Calculations on Si/Ti co-doped tetragonal ZrO2 (P42/nmc) with 3.12% Si and 3.12% Ti on the cation sites (unstressed, disorder represented by a single Zr30SiTiO64 quasirandom cell) with r²SCAN+rVV10 yield a mean Si charge state from Bader partitioning, positive for electron loss of 3.30 e, a mean Zr charge state from Bader partitioning, positive for electron loss of 2.70 e, a mean Ti charge state from Bader partitioning, positive for electron loss of 2.34 e and a mean O charge state from Bader partitioning, positive for electron loss of -1.35 e. Calculations on Si,Sn-codoped polar orthorhombic HfO2 (Pca2₁) with 6.25% Si and 6.25% Sn on the cation sites (unstressed, disorder represented by a single Hf28Si2Sn2O64 quasirandom cell) with r²SCAN+rVV10 (remark: the polar phase is strongly distorted) yield a mean Si charge state from Bader partitioning, positive for electron loss of 3.30 e, a mean Hf charge state from Bader partitioning, positive for electron loss of 2.73 e, a mean Sn charge state from Bader partitioning, positive for electron loss of 2.61 e and a mean O charge state from Bader partitioning, positive for electron loss of -1.38 e.